Relaxed structures from a DFT study of Zn on Cu's site next to a vacancy of Cu in Cu2O (Pn-3m)

They can include metastable forms and reference structures, such as a clean host or a free molecule. Learned potentials proposed many of the starting structures, and made any amorphous part.

A periodic cell (Cu78O40Zn), relaxed in HSE06:
119
Lattice="-8.5633 4.2816 8.5633 8.5633 -8.5633 4.2816 8.5633 4.2816 8.5633" pbc="T T T"
Cu 1.021 -1.059 1.024
O 2.121 -2.1 2.102
Cu 1.169 1.312 3.141
Cu 3.204 -1.029 3.167
O 0.093 0.12 4.133
O 4.299 0.024 4.24
O 4.24 -4.276 4.258
Cu 7.451 -7.514 5.301
Cu 5.304 -5.362 5.329
Cu 3.19 -3.174 5.328
Cu 1.111 -0.97 5.26
Cu -1.02 1.103 5.269
Cu 3.225 1.103 5.301
Cu 7.411 -3.209 5.355
Cu 5.343 -1.045 5.351
O 6.333 2.205 6.241
O 6.385 -6.444 6.387
O 2.135 -2.061 6.382
O -2.132 2.106 6.392
O 2.154 2.187 6.358
O 6.385 -2.119 6.458
Cu 5.336 1.133 7.403
Cu 7.415 3.222 7.371
Cu 7.41 -5.354 7.49
Cu 1.112 -3.162 7.476
Cu 5.304 -3.2 7.517
Cu -0.965 -1 7.508
Cu 3.225 -1.012 7.469
Cu 7.451 -1.049 7.544
Cu -3.237 1.053 7.454
Cu 1.115 1.119 7.474
Cu -5.395 3.203 7.54
Cu -1.052 3.168 7.471
Cu 3.239 3.215 7.463
Cu 9.508 -3.213 7.559
O 4.316 0.054 8.539
O 0.071 4.213 8.525
O 4.24 -4.286 8.587
O 8.418 -4.267 8.617
O 8.5 0.026 8.641
O 0.071 0.07 8.602
O 4.317 4.229 8.588
O -4.36 4.292 8.639
Cu 11.776 -3.238 9.473
Cu 5.33 -5.367 9.641
Cu 9.569 -5.32 9.631
Cu 9.617 -1.082 9.643
Cu 3.206 -3.189 9.677
Cu 7.382 -3.186 9.707
Cu 1.124 -1.024 9.677
Cu 5.321 -1.027 9.668
Cu -1.052 1.114 9.656
Cu 3.239 1.068 9.664
Cu 5.336 3.149 9.725
Cu -3.237 3.23 9.673
Cu 1.115 3.163 9.653
Cu 7.415 1.06 9.756
O 10.743 -2.19 10.636
O -2.132 2.176 10.735
O 2.179 -2.091 10.772
O 6.34 -2.103 10.79
O 2.154 2.096 10.769
O 6.333 2.077 10.886
Cu 9.687 -3.257 11.732
Cu 13.884 -3.254 11.741
Cu -1.182 -1.095 11.702
Cu 11.77 -1.092 11.731
Cu 1.053 -3.199 11.765
Cu 5.282 -3.204 11.848
Cu 7.489 -1.067 11.82
Cu 1.006 1.039 11.777
Cu -3.233 1.086 11.768
Cu 9.652 1.085 11.756
Cu 3.225 3.179 11.826
Cu 7.504 3.242 11.777
Cu -3.124 5.325 11.755
Cu 5.343 5.327 11.776
Cu 3.213 -1.044 11.935
Cu -1.02 3.179 11.858
Cu 1.111 5.252 11.867
Cu 5.25 1.044 12.048
O -0.145 -0.014 12.791
O 8.634 -0.024 12.846
O 4.299 4.258 12.887
O 0.093 4.162 12.994
O 4.185 -0.03 13.18
Cu 0.945 -1.068 13.849
Cu 7.598 -3.281 13.901
Cu 11.788 -3.269 13.94
Cu 3.191 -3.077 13.95
Cu 5.473 -1.132 13.936
Cu 9.675 -1.119 13.932
Cu 7.594 1.085 13.913
Cu 5.44 3.239 13.936
Cu -1.059 5.322 13.913
Cu 1.169 2.97 13.986
Cu 3.205 5.311 13.96
O 6.565 -2.199 14.987
O 10.699 -2.22 15.027
O 2.237 -1.811 14.95
Zn 3.207 0 14.986
O 2.237 1.812 15.022
O 6.565 2.199 14.986
O 2.121 6.382 15.025
Cu 5.473 1.133 16.036
Cu 3.191 3.077 16.022
Cu 7.594 -1.084 16.06
Cu 11.753 -1.106 16.08
Cu 1.021 5.341 16.103
O 4.184 0.031 16.792
O 8.634 0.025 17.126
O 4.203 4.272 17.051
Cu 5.25 -1.044 17.924
Cu 5.282 3.205 18.123
Cu 9.653 -1.085 18.216
Cu 7.489 1.067 18.152
Cu 3.168 5.361 18.151
O 6.34 2.103 19.182
O 8.499 -0.026 21.331

A periodic cell (Cu78O40Zn), relaxed in DD-r2SCAN (12.1% exact exchange):
119
Lattice="-8.4975 4.2487 8.4975 8.4975 -8.4975 4.2487 8.4975 4.2487 8.4975" pbc="T T T"
Cu 1.019 -1.054 1.012
O 2.114 -2.074 2.093
Cu 3.196 -1.013 3.147
Cu 1.184 1.309 3.136
O 0.108 0.121 4.098
O 4.217 -4.242 4.229
O 4.29 0.029 4.21
Cu 1.117 -0.959 5.219
Cu -0.999 1.096 5.225
Cu 7.407 -7.458 5.253
Cu 5.276 -5.322 5.288
Cu 7.372 -3.194 5.32
Cu 3.176 -3.148 5.291
Cu 5.324 -1.035 5.313
Cu 3.213 1.095 5.259
O 6.289 2.185 6.184
O 6.356 -6.393 6.336
O 2.13 -2.041 6.337
O -2.105 2.088 6.341
O 2.141 2.175 6.298
O 6.356 -2.104 6.412
Cu 5.302 1.126 7.343
Cu 7.363 3.198 7.3
Cu 7.372 -5.302 7.427
Cu 1.114 -3.137 7.421
Cu 3.212 -1 7.415
Cu -3.208 1.045 7.393
Cu 1.115 1.115 7.412
Cu -1.033 3.142 7.412
Cu 3.222 3.191 7.398
Cu 5.276 -3.174 7.46
Cu 9.444 -3.156 7.488
Cu -0.947 -0.996 7.459
Cu 7.407 -1.038 7.494
Cu -5.352 3.173 7.482
O 4.216 -4.253 8.519
O 8.364 -4.21 8.542
O 0.084 0.074 8.537
O 4.295 0.059 8.478
O 0.083 4.176 8.46
O 4.295 4.191 8.518
O 8.441 0.034 8.585
O -4.33 4.254 8.579
Cu 11.688 -3.225 9.401
Cu 5.299 -5.326 9.565
Cu 9.498 -5.267 9.551
Cu 3.192 -3.165 9.604
Cu 7.329 -3.154 9.634
Cu 9.553 -1.071 9.572
Cu 1.129 -1.013 9.604
Cu 5.288 -1.018 9.597
Cu -1.032 1.109 9.584
Cu 3.222 1.06 9.599
Cu 1.115 3.136 9.585
Cu -3.208 3.205 9.604
Cu 7.363 1.052 9.696
Cu 5.302 3.124 9.653
O 10.673 -2.173 10.553
O 2.175 -2.074 10.693
O 6.292 -2.087 10.717
O 2.141 2.076 10.699
O -2.105 2.163 10.656
O 6.289 2.065 10.812
Cu 9.626 -3.234 11.641
Cu 13.786 -3.229 11.648
Cu -1.169 -1.093 11.611
Cu 11.69 -1.082 11.641
Cu 1.055 -3.176 11.673
Cu 7.435 -1.056 11.735
Cu 1 1.02 11.694
Cu -3.198 1.079 11.68
Cu 9.586 1.086 11.671
Cu 3.214 3.156 11.737
Cu 7.459 3.22 11.687
Cu -3.081 5.288 11.656
Cu 5.324 5.285 11.684
Cu 5.239 -3.181 11.765
Cu 3.191 -1.022 11.844
Cu -0.999 3.155 11.772
Cu 1.117 5.209 11.777
Cu 5.205 1.057 11.964
O -0.133 -0.037 12.703
O 8.576 -0.021 12.75
O 4.29 4.221 12.787
O 0.108 4.129 12.899
O 4.142 -0.004 13.079
Cu 7.551 -3.251 13.787
Cu 11.71 -3.248 13.83
Cu 0.947 -1.091 13.757
Cu 5.438 -1.107 13.802
Cu 9.611 -1.11 13.824
Cu 7.541 1.072 13.817
Cu 5.417 3.211 13.839
Cu -1.039 5.279 13.807
Cu 3.196 5.263 13.85
Cu 3.179 -3.054 13.86
Cu 1.184 2.941 13.86
O 6.519 -2.17 14.852
O 10.627 -2.206 14.908
O 2.249 -1.794 14.862
Zn 3.192 0.001 14.871
O 2.249 1.796 14.88
O 6.519 2.171 14.891
O 2.114 6.324 14.904
Cu 7.541 -1.07 15.926
Cu 5.438 1.109 15.942
Cu 3.179 3.056 15.883
Cu 11.673 -1.099 15.954
Cu 1.019 5.304 15.984
O 4.142 0.006 16.664
O 4.167 4.245 16.915
O 8.577 0.022 16.993
Cu 5.204 -1.055 17.779
Cu 7.436 1.058 18.008
Cu 5.239 3.183 17.977
Cu 3.145 5.326 18.012
Cu 9.586 -1.084 18.072
O 6.292 2.089 19.025
O 8.441 -0.032 21.157

A periodic cell (Cu78O40Zn), relaxed in r2SCAN:
119
Lattice="-8.4939 4.2469 8.4939 8.4939 -8.4939 4.2469 8.4939 4.2469 8.4939" pbc="T T T"
Cu 1.021 -1.063 1.011
O 2.118 -2.061 2.108
Cu 3.206 -1.004 3.16
Cu 1.194 1.309 3.153
O 0.112 0.117 4.098
O 4.218 -4.237 4.235
O 4.305 0.032 4.223
Cu 7.417 -7.453 5.245
Cu 1.12 -0.96 5.223
Cu -0.997 1.094 5.221
Cu 5.285 -5.317 5.287
Cu 7.394 -3.204 5.325
Cu 3.174 -3.147 5.299
Cu 5.342 -1.036 5.32
Cu 3.215 1.081 5.277
O 6.283 2.178 6.182
O 6.374 -6.383 6.33
O 2.125 -2.044 6.345
O -2.105 2.084 6.337
O 2.129 2.171 6.294
O 6.375 -2.109 6.412
Cu 5.294 1.122 7.342
Cu 7.361 3.193 7.289
Cu 7.393 -5.289 7.417
Cu 1.105 -3.143 7.422
Cu 3.21 -1.001 7.419
Cu -3.212 1.044 7.387
Cu 1.105 1.111 7.409
Cu -1.034 3.142 7.405
Cu 3.213 3.19 7.388
Cu 5.285 -3.175 7.455
Cu 9.45 -3.112 7.472
Cu -0.958 -1.007 7.464
Cu 7.418 -1.039 7.498
Cu -5.354 3.163 7.469
O 4.218 -4.256 8.507
O 8.381 -4.185 8.527
O 0.076 0.068 8.534
O 4.291 0.059 8.483
O 0.076 4.181 8.456
O 4.292 4.189 8.507
O 8.441 0.046 8.586
O -4.338 4.244 8.572
Cu 11.675 -3.226 9.407
Cu 5.3 -5.326 9.555
Cu 9.484 -5.258 9.551
Cu 3.191 -3.172 9.594
Cu 7.331 -3.148 9.625
Cu 9.551 -1.063 9.57
Cu 1.125 -1.018 9.598
Cu 5.287 -1.025 9.592
Cu -1.034 1.107 9.584
Cu 3.213 1.058 9.602
Cu 1.105 3.138 9.58
Cu 5.295 3.126 9.647
Cu -3.212 3.205 9.602
Cu 7.362 1.055 9.7
O 10.668 -2.163 10.554
O 2.174 -2.082 10.683
O 6.288 -2.094 10.713
O 2.129 2.078 10.695
O -2.104 2.165 10.653
O 6.283 2.07 10.807
Cu 9.619 -3.227 11.639
Cu 13.781 -3.221 11.644
Cu -1.163 -1.096 11.612
Cu 11.685 -1.074 11.643
Cu -3.07 5.284 11.65
Cu 1.057 -3.183 11.667
Cu 7.422 -1.053 11.732
Cu 0.991 1.013 11.685
Cu -3.193 1.082 11.681
Cu 9.575 1.099 11.675
Cu 3.215 3.168 11.712
Cu 7.456 3.22 11.682
Cu 5.342 5.284 11.669
Cu 5.229 -3.185 11.76
Cu 3.182 -1.02 11.829
Cu -0.997 3.155 11.769
Cu 1.12 5.209 11.766
Cu 5.194 1.07 11.956
O -0.113 -0.061 12.71
O 8.561 -0.011 12.745
O 4.306 4.217 12.766
O 0.113 4.132 12.892
O 4.115 0.02 13.058
Cu 7.535 -3.238 13.773
Cu 11.704 -3.245 13.817
Cu 0.956 -1.134 13.764
Cu 5.424 -1.091 13.757
Cu 9.599 -1.102 13.814
Cu 7.516 1.064 13.822
Cu 1.194 2.939 13.836
Cu 5.425 3.212 13.834
Cu -1.038 5.276 13.801
Cu 3.207 5.252 13.829
Cu 3.181 -3.06 13.862
O 6.494 -2.153 14.826
O 2.272 1.804 14.846
O 10.619 -2.202 14.891
O 2.272 -1.802 14.884
Zn 3.193 0.001 14.865
O 6.494 2.155 14.905
O 2.118 6.31 14.881
Cu 7.516 -1.062 15.909
Cu 11.668 -1.099 15.936
Cu 3.181 3.061 15.869
Cu 5.424 1.092 15.974
Cu 1.021 5.311 15.978
O 4.114 -0.018 16.673
O 4.156 4.251 16.911
O 8.561 0.013 16.986
Cu 5.193 -1.069 17.775
Cu 7.422 1.055 17.999
Cu 5.229 3.186 17.97
Cu 3.139 5.333 18.014
Cu 9.576 -1.098 18.055
O 6.288 2.096 19.017
O 8.44 -0.044 21.144
